Computed values

GaN (wurtzite), Y content 8.33% of cation sites, (0001) epitaxial film, +2% biaxial strain, alloy modeled by one Ga44Y4N48 SQS
functional: r2SCAN+rVV10
crystal volume per cation-sublattice site: 24.20 Å^3
c/a axial ratio: 1.560
⟨u⟩: 0.3855
mean in-plane stress (tensile positive): 7.2 GPa

hydroxylated m-ZrO2(-111) slab carrying 4.5 bridging OH per nm², tricarbonyl(trimethylenemethane)ruthenium adsorbed on a full inhibitor layer of (dimethylamino)trimethylsilane (bound by SiMe3(NMe2) + H* → SiC3H9* + C2H7N; 3.0 per nm²), 1.33 nm² surface unit cell
functional: r2SCAN+rVV10
shortest H(molecule)–H(inhibitor) distance: 2.15 Å
Ru height of the precursor above the pristine layer's top heavy atom: 3.0 Å
Q_Bader(adsorbate): -0.01 e

hydroxylated (-111) surface of monoclinic HfO2 with 2.3 terminal and 2.3 bridging OH groups per nm², surface Hf atom (bonded to 6 O, and to N of the adsorbate; 1.8 Å below the adsorbate-free surface's top heavy atom) beside intact adsorbed NH3, θ = 0.76 nm⁻²
functional: PBEsol ΔSCF on r2SCAN+rVV10 geometries
remark: its lab check passed, but had no case like this; less sure for a transition metal in a compound
Hf 4f7/2 binding energy shift relative to the substrate peak: 0.12 eV

freestanding (101)-oriented tetragonal ZrO2 (P42/nmc) thin film with a thickness of 6 cation layers, planes indexed in a 3.6 Å × 3.6 Å × 5.2 Å cell, no surface passivation, 2 substitutional Y (Zr site, top cation layer) and 1 vacant O site per 45 Å² cell
functional: r2SCAN on r2SCAN+rVV10 geometries
remark: the same calculation in r2SCAN+rVV10 missed its lab check; the doped film is only metastable with the dopants in the middle
yttrium segregation energy with respect to the slab center (negative values favor segregation): -0.528 eV per Y

gas-phase negative ion formation via e⁻ + ZnClBr → ZnCl + Br⁻
functional: r2SCAN-D4//ωB97X-D3(BJ)
remark: not checked against measurements
reaction threshold energy from thermochemistry at 0 K: 0.53 eV

gaseous CF2CFCF2, name: pentafluoroallyl radical
functional: r2SCAN-D4//ωB97X-D3(BJ)
ionization energy (adiabatic): 7.78 eV

amorphous InGaZnO4 of low density (5.24 g/cm³), O atom (bonded to 2 Ga and 2 Zn at 1.96 to 2.07 Å), defect-free, quenched sample 6
functional: LAK on r2SCAN geometries
remark: such values missed their lab check; a learned potential made the glass
¹⁷O NMR quadrupolar coupling parameter C_Q: 1.65 MHz

fcc Rh symmetric tilt Σ5 (310)/[001] GB with Mn solute, most stable solute configuration, Γ = 1/0.91 atoms/nm²
functional: r2SCAN
r_min(Mn–Rh) measured from the solute: 2.68 Å
net atomic charge of the Mn solute (Bader): 0.94 e
on-site moment of the Mn solute by Hirshfeld population analysis: 4.02 μ_B
Voronoi cell volume of the Mn solute: 16.4 Å^3

hydrogenated a-SiCN containing 21 atom % H (Si46N32C26H28 supercell), reaction Si-C + HF → Si-F + H-C of one molecule with one Si-C bond, single site chosen for low TS energy, bond length: 2.03 Å, attacked Si coordination: 2 N + 2 C, leaving C coordination: 4 Si, angles to the bond at that C: 112°, 121°, 131°
functional: rev-vdW-DF2 on r2SCAN+rVV10 geometries
remark: the same calculation in r2SCAN+rVV10 missed its lab check on reaction energies; the glass is a bond-switching model; this glass's gap and easiest reactions may be those of defects
overall reaction energy from the free gas molecule and guest-free glass to the product (negative if downhill): -1.28 eV

amorphous oxide with a metal composition of In:Ga:Zn = 2:1:2, O atom (bonded to 2 In and 1 Zn; 2.94 Å from the defect) at interstitial H (charge -1; as H on metal; nearest metals Zn at 1.7 Å, In at 1.8 Å, In at 2.4 Å, In at 3.1 Å and Zn at 3.6 Å)
functional: HSE06 on r2SCAN geometries
remark: such values missed their lab check; a learned potential made the glass; usually not the lowest form at this charge
¹⁷O NMR quadrupolar coupling parameter C_Q: 5.69 MHz

gas-phase dissociation Ru(allyl)Br → RuBr + allyl
functional: PBE0-D3(BJ)//ωB97X-D3(BJ)
remark: not checked against measurements
bond dissociation energy D_0: 3.04 eV

single I-for-Ti substitution 4.0 Å under the terminating Al plane of Al3Ti(110), relaxed I position: off-site
functional: rev-vdW-DF2
remark: this method missed its lab check on pure metals; a host atom moved far off its site
substitution energy of I for Ti (I referenced to gas-phase HI minus ½ H2, Ti to solid Ti): 3.18 eV

bare (0001)-oriented ruthenium surface, F atom (bonded to C, and to Ru of the surface) of intact adsorbed CF2, θ = 0.99 nm⁻²
functional: r2SCAN ΔSCF on r2SCAN+rVV10 geometries
remark: not checked against measurements
ΔBE(F 1s) vs. F bonded to C in CF2(g) (adsorbate-free surface work function Φ added): -5.35 eV
initial-state contribution to the fluorine 1s chemical shift from fluorine bonded to carbon in CF2 vapour, corrected by adding the adsorbate-free substrate's work function: -1.22 eV
F 1s core-level shift minus its initial-state part, both relative to F bonded to C in gas-phase CF2 and with the adsorbate-free surface work function added: -4.13 eV

amorphous oxide of Ga and Zn in the atomic ratio 2:1, Ga atom (with a share of the trapped electrons; neighbours O at 1.90, 1.98, 2.01 and 2.11 Å; nearest metal Ga at 2.61 Å; 1.56 Å from the defect) at an O vacancy (charge 0; the missing O was bonded to 3 Ga; nearest metals Ga at 1.4 Å, Ga at 1.6 Å, Ga at 2.3 Å, Ga at 3.4 Å and Zn at 3.4 Å)
functional: HSE06 on r2SCAN geometries
remark: such values missed their lab check; a learned potential made the glass
gallium-71 quadrupolar coupling C_Q: -10.8 MHz
asymmetry parameter of the nuclear quadrupole interaction: 0.50

bare CoSi2(111), ending in a Si-Co-Si trilayer, O atom (bonded to O, and to Si of the surface; one of 2 alike) of intact adsorbed O2, coverage 0.91 per nm²
functional: RPBE ΔSCF on r2SCAN+rVV10 geometries
remark: not checked against measurements; at best metastable, as a reacted form is lower; a bond of the surface opens
oxygen 1s core-electron binding energy shift (ΔCEBE) from O bonded to 2 H in gaseous H2O, after addition of the work function of the surface without adsorbate: -4.08 eV

amorphous oxide with a metal composition of In:Ga:Zn = 5:1:6, Zn atom (bonded to 4 O; 3.50 Å from the defect) at an O vacancy holding one H (charge -1; as H on metal; the missing O was bonded to 2 In and 2 Zn; nearest metals In at 1.6 Å, In at 1.9 Å, In at 2.5 Å, Zn at 2.5 Å and Zn at 2.8 Å)
functional: r2SCAN
remark: such values missed their lab check; a learned potential made the glass; it may ionize in a larger cell; metals trap two of the electrons, and in HSE06 such forms are almost never as stable as charge +1; includes a lasting rearrangement of the glass; the sign means little, as η is near 1
⁶⁷Zn C_Q: 10.4 MHz
asymmetry parameter of the nuclear quadrupole interaction: 0.98